DFT results

rev-vdW-DF2 predicts that SiH4 adsorbed on Mo(321) precovered with 7.2 Br per nm² (1.11 nm² cell) (remark: this method missed its lab check on clean surfaces; an adsorbed state may be short-lived; it may split as it lands) has a ΔE$_{ads}$ (negative for stable adsorption) of -0.31 eV.
HSE06 on r2SCAN+rVV10 geometries gives Ti-doped 2H-WSe$_{2}$ (P63/mmc, 12.5% of W sites substituted, 2.0×10²¹ cm⁻³) (layered crystal in bulk form, neutral dopant superlattice, r2SCAN+rVV10 cell parameters of the undoped host, SOC excluded) (remark: not checked against measurements; the valence band edge is ill-defined) a change in energy with doping of the lowest level arising from valence band edge splitting of -0.626 eV, a spectral weight of the lowest VBM-derived level of 20 %, a dopant-induced energy shift of the second-lowest-lying state split from the valence-band edge of 0.534 eV and a spectral weight of the second-lowest VBM-derived level of 77 %.
r2SCAN molecular dynamics predicts that the recoil ejection of HfF from the surface of initially bare monoclinic HfO2(-111), then modified (added HF: 0.8 per nm²) (kick along the outward normal to the group HfF as a whole with ligands that it shared with its neighbours, which has 6 Hf-O and 1 F-Hf bonds to the surface and whose Hf lies 1.71 Å below the highest atom, 1.31 nm² cell at 0 K, one trajectory after a recoil of 16.88 eV, the departing fragment being the kicked atoms with any ligands that hung on them, less any that have broken away) (remark: may be off, as the trajectory didn't conserve energy well) has a local magnetic moment of the ejected fragment (atomic spheres) at 13.3 fs of 0.00 μB, a local magnetic moment of the ejected fragment (atomic spheres) at 26.8 fs of 0.00 μB, a local magnetic moment of the ejected fragment (atomic spheres) at 43.3 fs of 0.00 μB, a local magnetic moment of the ejected fragment (atomic spheres) at 62.8 fs of 0.00 μB, a local magnetic moment of the ejected fragment (atomic spheres) at 86.8 fs of 0.00 μB and a local magnetic moment of the ejected fragment (atomic spheres) at 119.8 fs of 0.00 μB.
DFT-r2SCAN gives Se on O's site in ferroelectric LiNbO3 [R3c] a Bader charge of the Se atom in charge state +4 of 1.01 e, a Bader charge of the Se atom in charge state +2 of 0.00 e and a Bader charge of the Se atom in charge state 0 of -0.91 e.
rev-vdW-DF2//r2SCAN+rVV10 predicts that F2 adsorbed on bare rutile TiO2(110) (coverage 0.87 per nm², intact) (remark: not checked against measurements; depends on the slab's thickness; at best metastable, as a reacted form is lower in r2SCAN+rVV10) has a binding energy to the surface (negative if bound) of -0.28 eV.
r2SCAN+rVV10 predicts that the reaction Si-O + H2 → Si-H + H-O of one molecule with one Si-O bond in amorphous SiO_x (x = 1.5) in a supercell of composition Si$_{44}$O$_{66}$ (at one 1.65 Å bond picked for a low product, with the attacked Si bonded to 2 O and 2 Si, and the leaving O to 2 Si at an angle of 153° to the bond) (remark: not checked against measurements; the glass is a bond-switching model) has an energy of the molecular precursor state relative to the gas-phase molecule plus the empty glass of 0.04 eV.
r2SCAN+rVV10 predicts that a 2-atom Au cluster on W(110), with half a layer of O in threefold hollows (2×1) (unreacted with the surface) (remark: this method missed its lab check) has a total energy difference, heaped or upright configuration minus flat-lying configuration of 1.51 eV.
DD-r2SCAN gives Hf on Si's site next to interstitial F in alpha-quartz SiO2 [P3221] (net spin 1 μB at charge 0 and 0 μB at charge -1, in a metastable form at charge -1) a generalized coordinate change ΔQ, charge states 0/-1 of 3.57 amu^½ Å and a maximum ionic displacement between the 0 and -1 charge states of 0.25 angstrom.
r2SCAN+rVV10 predicts that the etch step (*Si)(*SiH)2SiBr + HCl(g) → (*Si)(*SiH)SiBrCl + *SiH2 (HCl breaking the Si-Si chain bond) on Si(110):H (1 H per top Si) (simulation cell of 1.25 nm²) has a ZPE correction to the reactant adsorption energy of 0.03 eV and a change in zero-point energy from the separated reactants to the product of 0.06 eV.
LAK on r2SCAN geometries gives a Zn atom (bonded to 4 O at 1.95 to 2.02 Å) in amorphous indium gallium zinc oxide with an atomic ratio of In:Ga:Zn = 2:1:3 (defect-free quenched configuration #4) (remark: such values missed their lab check; a learned potential made the glass) a QCC C_Q for Zn-67 of 13.7 MHz.
HSE06-D3(BJ)//r2SCAN+rVV10 gives the etch step NF3(g) → 2 F (each on 1 Al) + NF (on 2 Al and 2 O), with the surface's Al-O formed, and Al-O parted (NF3 breaking its N-F bond) on unpassivated surface of amorphous Al$_{2}$O$_{3}$ (simulation cell of 1.11 nm²) (remark: one patch of a glass that a learned potential made) a theoretical E$_{gap}$ (thin slab, incl. surface states, before reaction) of 5.36 eV, a vacuum-referenced highest occupied eigenvalue of the slab prior to the step of -8.05 eV, an E$_{LUMO}$ − E$_{vac}$ of the slab before reaction of -2.69 eV, a theoretical E$_{gap}$ (thin slab, incl. surface states, TS) of 2.78 eV and a theoretical energy gap E$_{g}$ of the thin slab with its surface states after reaction, before product desorption of 5.57 eV.
DFT-HSE06 predicts that a $\mathrm{Ag_{Zn}}$ center in sphalerite (zinc sulphide) (total spin moment of 1 μB in the 0 charge state and 0 μB in the -1 charge state) (remark: such values missed their lab check) has an emission linewidth at 0 K for electron capture by the 0 charge state of 0.20 eV and an emission linewidth at 0 K for hole capture by the -1 charge state of 0.17 eV.
LAK on r2SCAN geometries gives an O atom (bonded to 2 In and 1 Ga; to 3 In and 1 Ga without the defect; 2.63 Å from the defect) at an O vacancy (charge +2; the missing O was bonded to 2 In, 1 Ga and 1 Zn; nearest metals Zn at 2.3 Å, Ga at 2.3 Å, In at 2.4 Å, In at 2.4 Å and Zn at 3.7 Å) in a-InGaZnO$_{4}$ obtained at a quenching rate of 3 K ps⁻¹ (remark: such values missed their lab check; a learned potential made the glass) a ¹⁷O C_Q of 3.31 MHz.
DFT-HSE06 gives Ga on Zr's site next to interstitial F in monoclinic ZrO2 [P21/c] (charge -1, spin 1/2, about C1 symmetry, nucleus: O with 3 Zr at 2.06 to 2.14 Å, 2.49 Å from the atom with the most spin) (remark: this charge is never the stable one) an isotropic ¹⁷O hyperfine constant A$_{iso}$ of -7.00 MHz, a ¹⁷O dipolar hyperfine coupling T (A∥ = a$_{iso}$ + 2T) of -6.15 MHz, a ¹⁷O quadrupolar coupling constant C$_{Q}$ of -1.03 MHz, an asymmetry of the EFG tensor of 0.83, a local spin population from Voronoi analysis of 0.033 electrons and a site-projected net spin of s character (PAW sphere) of 0.001 electrons.
LAK ΔSCF on r2SCAN geometries gives an O atom (neighbours Ga at 1.83 Å (which has 4 O), Ga at 1.92 Å (4 O), Ga at 1.96 Å (5 O), Zn at 2.39 Å (5 O); 3.71 Å from the defect) at an O vacancy (charge +2; the missing O was bonded to 3 Ga; nearest metals Ga at 1.9 Å, Ga at 2.6 Å, Ga at 2.8 Å, Ga at 3.0 Å and Ga at 3.0 Å) in amorphous Ga-Zn oxide (Ga:Zn = 5:1) (remark: not checked against measurements; a learned potential made the glass; includes a lasting rearrangement of the glass; without the cell's charged background, about 0.2 eV higher per unit of positive charge) a XPS chemical shift ΔE$_{b}$ of the O 1s level relative to its mean in the defect-free film of 0.42 eV.
rev-vdW-DF2 gives an ordered monolayer of the thiol C11H24OS (R-SH → RS* + ½ H2, R = 11-hydroxyundecyl) on pristine Au(111) (areal density 5.49 nm⁻², 2-molecule supercell) (remark: this kind of calculation missed its lab check; without the metal adatoms that real thiolates bind; such tilts were far too large; without the herringbone reconstruction) a mean chain tilt from the substrate normal of 22.5 deg.